First-principles data

Calculations on Al in place of Ti at the coincidence-lattice heterointerface of C54 TiSi₂(001) and body-centred cubic Ta(110) (one solute per 1.18 nm² of interface, 6:15 commensurate surface cells, twist angle 10.7°, in-plane strains of 1.6% and 0.2% in Ta, axes chosen so that a < b < c) with RPBE (remark: the same calculation in r2SCAN missed its lab check; an idealized interface, with no sites tried inside the Ta; the conductor would break within itself first) yield a Rice-Wang change in the work of separation per solute atom (negative if embrittling) (solute on the Ta fracture surface) of -0.05 eV. With HSE06, we obtain for a Li–O defect pair (Li_Ga–O_N) in α-GaN (charge 0, spin 1/2, about Cs symmetry, nucleus: Li with 2 N at 1.94 Å and 1 O at 2.01 Å, part of the defect, 2.43 Å from the atom with the most spin) a principal ⁷Li hyperfine value (smallest in size) of -1.10 MHz, a principal ⁷Li hyperfine value (middle in size) of -8.63 MHz and a principal ⁷Li hyperfine value (largest in size) of -8.90 MHz. With HSE06, we obtain for a Ga–Te defect pair (Ga_Sb–Te_Sb) in cubic GaSb (most stable geometry for each charge state) (remark: not checked against measurements) a change in formation energy at a hydrostatic volume change of -1.5% (charge -1, Fermi level at the valence band top) of -22 meV, a change in formation energy at a hydrostatic volume change of +1.5% (charge -1, Fermi level at the valence band top) of 17 meV, a change in formation energy at -2% biaxial strain in the (001) plane in the most favourable orientation (charge -1, Fermi level at the valence band top) of -132 meV, a change in formation energy at +2% biaxial strain in the (001) plane in the most favourable orientation (charge -1, Fermi level at the valence band top) of -128 meV, a change in formation energy at -1% strain under uniaxial stress along [110] in the most favourable orientation (charge -1, Fermi level at the valence band top) of -71 meV and a change in formation energy at +1% strain under uniaxial stress along [110] in the most favourable orientation (charge -1, Fermi level at the valence band top) of -31 meV. Calculations on interstitial H in amorphous In-Ga-Sn-Zn oxide (In:Ga:Sn:Zn = 2:1:1:2) (145-atom sample no. 6) with DD-PBE0 + transition-state theory with r²SCAN prefactors (remark: a learned potential made the glass; the activation energy is too high, to judge by measurements on In-Ga-Zn oxides) yield an activation energy of the defect's diffusivity (charge +1, 100 to 400 °C) of 1.67 eV and a log10 of the diffusivity's Arrhenius prefactor in cm²/s (charge +1, 100 to 400 °C) of 0.1. With RPBE//rev-vdW-DF2, we obtain for adsorbed IrF₆ on Ir(211) with preadsorbed F at 11.0 atoms/nm² (slab area 1.09 × 10⁻¹⁴ cm² per cell) (remark: the same calculation in rev-vdW-DF2 missed its lab check on clean surfaces; the layer rearranges into a higher form than its reference, and a lower one may exist) an adsorption energy (negative if bound) of 1.37 eV. Calculations on an O atom (bonded to 1 In and 2 Ga; 2.87 Å from the defect) at interstitial H (charge +1; as a hydroxyl; nearest metals Ga at 2.2 Å, Ga at 2.4 Å, Ga at 2.7 Å, Ga at 2.7 Å and Ga at 2.8 Å) in amorphous In-Ga-O with In:Ga = 1:2 with LAK on r²SCAN geometries (remark: such values missed their lab check; a learned potential made the glass; includes a lasting rearrangement of the glass) yield a quadrupole coupling C_Q of ¹⁷O of 4.89 MHz. With PBEsol, we obtain for a SnS-type single-layer SnSiSSe (top sublayer Si + Se, bottom sublayer Sn + S) (polar initial guess, then relaxed) (remark: not checked against measurements; another form is lower than the polar one) a lattice constant along the armchair axis of 4.137 Å, a lattice constant along the zigzag axis of 3.901 Å, a thickness between its outer atomic planes of 2.66 Å, a polar displacement of the metals along the armchair axis of 0.298 Å, an in-plane 2D polarization of 313 pC/m and an electrostatic potential step (vacuum above minus below) of -0.862 V. Calculations on Cu substituting for Ni at the (111) twin boundary in MnP-type NiSi (2.63 solute atoms per nm²) with r²SCAN + Landauer transport (remark: this method missed its lab check on pure metals' clean boundaries; may not be converged) yield a specific resistance added to the clean boundary's of -0.1 fΩ m², a specific resistance of 1.45 fΩ m², a mean electron reflection probability of 47.1 % and a Landauer conductance per area of 0.3239 ×10¹⁵ S/m². With HSE06, we obtain for V_Ga close to the coherent Al₀.₅Ga₀.₅N/GaN(0001) heterointerface, Al₀.₅Ga₀.₅N strained to GaN (interface 2: N-polar GaN(0001̄) against Al₀.₅Ga₀.₅N, site 4.2 Å into GaN with 4 N neighbours) (remark: one site in one model; this method missed its lab check) a transition level above valence band of GaN (0/-1) of 1.39 eV, a transition level below conduction band of GaN (0/-1) of 1.82 eV, a transition level above valence band of Al0.5Ga0.5N (0/-1) of 1.65 eV, a transition level below conduction band of Al0.5Ga0.5N (0/-1) of 2.49 eV, a transition level above valence band of GaN (-1/-2) of 1.82 eV and a transition level below conduction band of GaN (-1/-2) of 1.39 eV. With ωB97M-V//ωB97X-D3(BJ), we obtain for an intermediate of the gas-phase ligand exchange PtF6 + SiH3N(CH3)2 → Pt(N(CH3)2)F5 + SiH3F (triplet, whose only reacting bonds are the old Pt-F and the new Si-F) (remark: not checked against measurements; strong spin-orbit coupling is left out) an enthalpy at 298 K relative to the separated reactants of -317.3 kJ/mol. With DD-r²SCAN, we obtain for Sn-site In (In_Sn) in rutile SnO₂ (P4₂/mnm) (total spin moment of 1 μB in the 0 charge state and 0 μB in the -1 charge state) a transition level above valence band (0/-1) of 1.19 eV and a transition level below conduction band (0/-1) of 2.80 eV. With r²SCAN+rVV10//rev-vdW-DF2, we obtain for the reaction (Cp)* → CHCHCHCHCH* on Cu(111) (remark: the same calculation in rev-vdW-DF2 missed its lab check) an activation barrier from the adsorbed reactant of 1.86 eV.